Crystal, System, Functional, Remark, "I_IR per cell (in-plane, x + y) [km/mol]"
Q³ α-cristobalite SiO₂(101) surface (4.9 SiOH nm⁻²), "band of the Si-O stretch of OH bonded to Si (mixed with the motion of the slab's own bonds; 2 modes per cell) at the reacting site after the step O-H* + BCl3 → O-BCl2* + HCl, 1.6 nm² cell", PBEsol, "not checked against measurements; the product may have lower forms; rough, from few k-points", 110